a bilayer of GaSe-type Ga2SeTe (Se-Ga-Ga-Te from the bottom) on SnSe2 in AbC AbbA stacking, sites lettered from the bottom, anions in capitals, strained to a common lattice / optB86b-vdW (remark: not checked against measurements; rough, as the gap is nearly or fully closed) / valence band maximum relative to the vacuum above: -5.035 eV / conduction band minimum relative to the vacuum above: -4.984 eV